Calculated properties

## layered alpha-LiAlO2, ion: O, by: vacancy, directions: 1
a learned potential (on structures that it relaxed and DFT didn't) results
activation energy for oxygen migration by the vacancy mechanism along the most favourable path, from a machine-learned interatomic potential: 1.65 eV

## PbBe4TiO7 [No. 186], ion: O, by: vacancy, directions: 1
a learned potential (on structures that it relaxed and DFT didn't) results
activation energy for oxygen migration by the vacancy mechanism along the most favourable path, from a machine-learned interatomic potential: 1.55 eV

## CuZn2InO4 [P-3m1], ion: O, by: vacancy, directions: 1
a learned potential (on structures that it relaxed and DFT didn't) results
activation energy for oxygen migration by the vacancy mechanism along the most favourable path, from a machine-learned interatomic potential: 1.26 eV

## La3Sc2Al3O12 [No. 230], ion: O, by: vacancy, directions: 1
a learned potential (on structures that it relaxed and DFT didn't) results
activation energy for oxygen migration by the vacancy mechanism along the most favourable path, from a machine-learned interatomic potential: 1.22 eV

## Rb2MgO2 [No. 72], ion: O, by: vacancy, directions: 1
a learned potential (on structures that it relaxed and DFT didn't) results
activation energy for oxygen migration by the vacancy mechanism along the most favourable path, from a machine-learned interatomic potential: 0.87 eV

## pyrochlore Hg2Nb2O7, ion: O, by: vacancy, directions: 1
a learned potential (on structures that it relaxed and DFT didn't) results
remark: here with no correction for the supercell's size
activation energy for oxygen migration by the vacancy mechanism along the most favourable path, from a machine-learned interatomic potential: 0.18 eV

## NiV2O6 [No. 12], ion: O, by: vacancy, directions: 1
a learned potential (on structures that it relaxed and DFT didn't) results
activation energy for oxygen migration by the vacancy mechanism along the most favourable path, from a machine-learned interatomic potential: 1.24 eV

## Li3Bi3Te2O12 [No. 230], ion: O, by: vacancy, directions: 1
a learned potential (on structures that it relaxed and DFT didn't) results
activation energy for oxygen migration by the vacancy mechanism along the most favourable path, from a machine-learned interatomic potential: 1.34 eV